Simulation summary

r2SCAN run on Fe2PtPdNi2 (space group No. 123) finished: E_form = -0.09 eV per atom
MACE-MPA-0 (machine-learned potential) run on CdTiVO4 (space group No. 8) (remark: without LO-TO splitting) finished: highest Γ-point phonon frequency = 592 cm-1
PBEsol run on Nb2Co3Zn2 (space group R-3m), spins ferromagnetic finished: electronic density of states near the Fermi level (within about 0.4 eV) = 0.568 states/eV per atom, spin polarization near the Fermi level = 12.50 %, highest spin magnetic moment among all atomic sites = 0.823 μB, polycrystalline shear modulus in the Voigt-Reuss-Hill approximation = 43.03 GPa, Hill-averaged Young's modulus = 118.9 GPa, elastic stiffness c11 = 282.4 GPa
mBJ run on HZn2PO5 (space group No. 2) finished: calculated E_gap = 5.89 eV
rSCAN run on HfZrO2Se2 (space group No. 25), at 6 GPa finished: atomic volume = 18.8 Å³ per atom
MACE-MPA-0 (machine-learned potential) run on HfZrMn3Ge4 (space group No. 42) finished: E_form = -0.38 eV per atom
r2SCAN+D3(BJ) run on C6H8N2O2 (space group No. 14) finished: m_h* (harmonic average over directions) = 2.805 m0
PBEsol run on Pb4Ge3Sn (space group Cmm2), +3% biaxial strain in the (100) plane, other dimensions held (remark: doubtful) finished: ΔE vs. the undeformed cell = 15.02 meV per atom
HSE03 run on PtNiAl2 (space group Fm-3m) finished: calculated E_gap = 0.00 eV
LAK run on Mg2Cu4SiGeS6Se2 (space group No. 8), at 20 GPa finished: m_h* (harmonic average over directions) = 0.635 m0
HSEsol run on Mg2STe (space group No. 1) (remark: doubtful: it includes the strain energy of another functional's geometry) finished: total energy with respect to the I-42d-ordered phase = 19.37 meV per atom
PET-OMat-S (machine-learned potential) run on LaCsSeTe (space group No. 160) finished: lowest zone-center optical phonon frequency (negative if imaginary) = 47.10 cm-1